Computed values

With LDA, we obtain for tetragonal (P42/nmc) HfO2 with La on 12.5% of the cation sites and compensating vacancies on 3.12% of the O sites, with the dopants clustered on neighbouring sites (stress-free, Hf28La4O62 cell) (remark: not checked against measurements; the tetragonal cell is distorted, and is tetragonal only on average) a shortest edge of the pseudocubic cell of 5.087 Å, a middle edge of the pseudocubic cell of 5.106 Å and a longest edge of the pseudocubic cell of 5.156 Å. With HSE06, we obtain for tetragonal (P42/nmc) ZrO2 with Y on 6.25% of the cation sites, Sc on 6.25% of the cation sites and compensating vacancies on 3.12% of the O sites (stress-free, one quasi-random Zr28Y2Sc2O62 cell) (remark: not checked against measurements; the tetragonal cell is distorted, and is tetragonal only on average) a shortest edge of the pseudocubic cell of 5.105 Å, a middle edge of the pseudocubic cell of 5.121 Å and a longest edge of the pseudocubic cell of 5.126 Å.